{"formula": "reaction 1/3 Ru3(CO)12(g) + 4 O3(g) → Ru(s) + 4 CO2(g) + 4 O2(g)", "xc": "ωB97M(2) with measured sublimation enthalpies", "remark": "the same calculation in ωB97M-V missed its lab check", "enthalpy change of the reaction at 298 K [eV]": -16.55}
{"formula": "the reaction Rh(cod)Cp(g) + 13 (CH3)2NNH2(g) → Rh(s) + 13 CH3NCH2(g) + 13 HCN(g) + 43/2 H2(g)", "case": "cod: 1,5-cyclooctadiene", "xc": "ωB97M-V with measured sublimation enthalpies", "remark": "this method missed its lab check", "enthalpy change of the reaction at 298 K [eV]": 17.52}
{"formula": "the reaction Mo((CH3)3CN)2Cl2(g) + 9 H2O2(g) → Mo(s) + 2 CH3CN(g) + 4 CO(g) + 2 HCl(g) + 14 H2O(g)", "xc": "CCSD(T) with measured sublimation enthalpies", "enthalpy change of the reaction at 298 K [eV]": -23.95}
{"formula": "reaction IrH(PF3)4(g) + 1/2 N2H4(g) → Ir(s) + 4 PF3(g) + NH3(g)", "xc": "CCSD(T) with measured sublimation enthalpies", "enthalpy change of the reaction at 298 K [eV]": 1.59}